{"compound": "amorphous ternary oxide containing indium and gallium in a mole ratio of 1 to 5", "system": "In atom (bonded to 5 O; to 6 O without the defect; 2.50 Å from the defect) at an O vacancy holding one H (charge +1; as H on metal; the missing O was bonded to 1 In and 2 Ga; nearest metals Ga at 1.6 Å, Ga at 2.0 Å, In at 2.5 Å, Ga at 3.3 Å and Ga at 3.6 Å)", "method": "LAK on r²SCAN geometries", "remark": "such values missed their lab check, which had only other elements; a learned potential made the glass; the sign means little, as η is near 1", "quadrupole coupling constant C_Q of ¹¹⁵In [MHz]": -281}
{"compound": "HO2⁻-mediated cleavage of the Si-N bond of the silicon nitride cluster model Si(NH2)F2-NHSiH3 in water, the O-O bond of HO2⁻ staying intact", "system": "3 further explicit waters, etchant at 1 mol/L, associative path", "method": "PBE0-D3(BJ)/SMD//B3LYP-D4", "remark": "this method missed its lab check; ωB97M-V's Si-N barriers are far below those from measured etch rates", "ΔG‡(25 °C, largest rise from reactants or any earlier minimum) [kJ mol⁻¹]": 33.3, "per-bond log10 TST rate (rate in s⁻¹) for 1 M etchant at T = 25 °C": 7.0}
{"compound": "Si(OEt)4 adsorbed on aminated monoclinic HfO2(001), with 3.8 bridging NH2 and 3.8 bridging OH per nm²", "system": "coverage 0.95 per nm², intact", "method": "RPBE-D3//r²SCAN+rVV10", "remark": "not checked against measurements; the surface is metastable, as it has a lower form", "adsorption energy (negative if bound) [eV]": -1.03}
{"compound": "diamond cubic Si", "space_group": "Fd-3m", "system": "Au on Si's site next to Ge on Si's site, charge +1, spin 1, about Cs symmetry, nucleus: Si with 4 Si at 2.35 to 2.36 Å, 5.87 Å from the atom with the most spin", "method": "PBEsol on HSE06 geometries", "remark": "the ground state is unsure", "net spin within the atom's Voronoi cell [electrons]": 0.026}
{"compound": "H_i near the interface between amorphous SiO2 and β-Ga2O3(-201)", "system": "5.2 Å into the β-Ga2O3 from interface 2, bonded to 1 O at charge +1, bonded to 2 Ga at charge -1, Fermi level at the VBM of β-Ga2O3, against H2 molecules", "method": "HISS", "remark": "one site in one model; the H stays a proton, with its electrons on the stack's own atoms; not checked against measurements", "E_f (q = 0) [eV]": 2.12}
{"compound": "InGaZnO4", "space_group": "P2/m", "system": "N on O's site next to a vacancy of In, Ga and Zn ordered in rows, charge +1, spin 1/2, on the In site with 6 O at a mean 2.19 Å and the O site with 1 Ga and 3 In at a mean 2.15 Å, about C1 symmetry, nucleus: In with 6 O at 2.11 to 2.46 Å, 2.85 Å from the atom with the most spin", "method": "PBEsol on HSE06 geometries", "NQCC of ¹¹⁵In [MHz]": -257, "net spin within the atom's Voronoi cell [electrons]": 0.009}
{"compound": "protolytic elimination of HCl from MoO(NH2)Cl3 + NH3 to form MoO(NH2)2Cl2 in the gas phase", "method": "collision-limit rate theory on r²SCAN-D4//ωB97X-D3(BJ)", "remark": "the same calculation in ωB97M-V missed its lab check on rates; no saddle was found, and the real rate may be far lower; a second search found a slower path, over a saddle", "log10 of an upper limit on the rate constant (cm³ molecule⁻¹ s⁻¹) at 100 °C in the high-pressure limit": -13.4, "log10 of an upper limit on the rate constant (cm³ molecule⁻¹ s⁻¹) at 200 °C in the high-pressure limit": -12.7, "log10 of an upper limit on the rate constant (cm³ molecule⁻¹ s⁻¹) at 300 °C in the high-pressure limit": -12.2, "log10 of an upper limit on the rate constant (cm³ molecule⁻¹ s⁻¹) at 400 °C in the high-pressure limit": -11.8}
{"compound": "CoSi2", "space_group": "Fm-3m", "system": "random substitution of silicon by indium, 12.1 per 100 lattice sites, or 18% of the Si sites", "method": "DFT (PBEsol)", "mass density [g/cm^3]": 5.91, "(V − V_perfect)/V_perfect at equal number of lattice sites (uncertainty ≥ 0.5 pp) [%]": 9.7}
{"compound": "amorphous In-Ga oxide (In:Ga = 1:2)", "system": "In atom (bonded to 5 O at 2.04 to 2.34 Å), defect-free, quenched sample 7", "method": "LAK on r²SCAN geometries", "remark": "such values missed their lab check, which had only other elements; a learned potential made the glass", "quadrupole coupling constant C_Q of ¹¹⁵In [MHz]": -284}
{"compound": "a bilayer of SnSSe (Se-Sn-S from the bottom) on PtSe2 in AbC AbC stacking", "system": "sites lettered from the bottom, anions in capitals, strained to a common lattice", "method": "rev-vdW-DF2", "remark": "not checked against measurements; sensitive to the choice of valence shells", "interlayer distance between facing atomic planes [Å]": 2.845}
{"compound": "β-Si3N4(0001) with 6.0 NH2/nm² and 6.0 NH/nm²", "system": "band of the rock of NH2 bonded to Si (the higher in wavenumber of 2 such; 3 modes per cell) at the reacting site after the step N-H* + HfI4 → N-HfI3* + HI, 1.5 nm² cell", "method": "rev-vdW-DF2", "remark": "such values missed their lab check in r2SCAN+rVV10; the product may have lower forms", "harmonic band position averaged over modes with intensities as weights [1/cm]": 870}
{"compound": "ordered Hf0.5Zr0.5O2", "space_group": "Pc", "system": "complex of scandium on the hafnium site and fluorine on the oxygen site, polar orthorhombic phase, Hf and Zr in alternate (001) planes, charge +1, spin 1/2, on the O site with 2 Hf and 1 Zr at a mean 2.11 Å, about C1 symmetry, nucleus: O with 1 Hf at 2.02 Å, 1 Zr at 2.13 Å and 1 Sc at 2.14 Å, 2.78 Å from the atom with the most spin", "method": "hybrid DFT (HSE06)", "remark": "a lower, rearranged state exists", "atomic p spin population ρ_p (PAW sphere) [electrons]": 0.020}
{"compound": "cubic BAs", "system": "tellurium on the arsenic site, in the growth that favours it most, with chemical potentials relative to the elements of 0 eV for Te and 0 eV for As", "method": "r²SCAN with HSE06 band edges + a hydrogenic model with r²SCAN's band mass", "remark": "not checked against measurements", "formation energy (charge 0, Fermi level at VBM) [eV]": 3.15}
{"compound": "Ge(110), with one H on each top Ge atom", "system": "etch step (*Ge)(*GeH)2GeH + Br2(g) → (*Ge)(*GeH)GeHBr + *GeHBr (Br2 breaking the Ge-Ge chain bond), 1.36 nm² cell", "method": "r²SCAN+rVV10", "remark": "its k-points omit Γ, so the gap may be too wide", "E_HOMO (slab, before reaction, vs. vacuum) [eV]": -4.97, "lowest unoccupied level of the slab relative to the vacuum level before reaction [eV]": -2.84, "slab HOMO energy vs. vacuum after reaction, with any gas-phase product removed [eV]": -5.34, "E_LUMO − E_vac of the slab (after the step, any gaseous product desorbed) [eV]": -3.45}
{"compound": "bare rutile TiO2(110)", "system": "Mo atom (in ClMoO2; bonded to 2 O and Cl, and to O of the surface) of reacted MoO2Cl2 (split into ClMoO2 (on O and Ti) and Cl (on Ti)), coverage 0.87 per nm²", "method": "HSE06 ΔSCF on r²SCAN+rVV10 geometries", "remark": "not checked against measurements; other products may be lower; less sure, as electrons probably drifted into a level that the hole pulls down; less sure for a transition metal in a compound", "Mo 3d5/2 binding energy minus that of Mo coordinated by 2 O and 2 Cl in gas-phase MoO2Cl2 [eV]": -0.98}
{"compound": "clean Ta(110) surface", "system": "N atom (in C6H18N3Ti; bonded to 2 C and Ti) of the adsorbed product of the step Ti(NMe2)4 → Ti(NMe2)3* + NMe2*, coverage 0.81 per nm²", "method": "r²SCAN ΔSCF on r²SCAN+rVV10 geometries", "remark": "its lab check passed, but had no case like this; the product may have lower forms", "N 1s core-level binding energy (CLBE, Fermi-level reference, aligned to one measured peak) [eV]": 398.04}